Formula; Space group; Functional; Result
Zr4MoC5; I4/m; r2SCAN meta-GGA; "ρ_calc 6.97 g cm⁻³; energy relative to the most stable decomposition products 63 meV/atom; cohesive energy Ec 7.42 eV atom⁻¹; N(EF) 0.34 per eV per atom"
Si3H(NH2)NCl7; P1; r2SCAN+rVV10; "ρ_calc 1.86 g cm⁻³; energy relative to the most stable decomposition products 57 meV/atom; cohesive energy Ec 3.82 eV atom⁻¹"
InTaS2; R3m; r2SCAN+rVV10; "ρ_calc 7.24 g cm⁻³; cohesive energy Ec 5.28 eV atom⁻¹; N(EF) 0.375 per eV per atom"
Li₃Ba₂Mg; #194; DFT-LDA; "ρ_calc 2.89 g cm⁻³; N(EF) 1.03 per eV per atom"